Simulation summary

HSE06 on r2SCAN geometries predicts that an O vacancy with one H 2.3 Å away (charge 0; as H on metal; the missing O was bonded to 1 In and 2 Ga; the metals nearest to the vacant site are Ga at 1.7 Å, Ga at 2.0 Å, In at 2.2 Å, Zn at 3.1 Å and Ga at 3.2 Å) in amorphous In-Ga-Zn oxide (In:Ga:Zn = 1:4:1) (remark: not checked against measurements; a learned potential made the glass; this form is never the stable one in HSE06) has a standard deviation of the full EPR spectrum due to In, Ga and H hyperfine splittings of 122.8 mT, an overall ESR hyperfine broadening from In, Ga and H nuclei (standard deviation σ, single dominant nucleus excluded) of 22.7 mT and a spin-density participation ratio normalised to a cell of about 170 atoms of 0.024.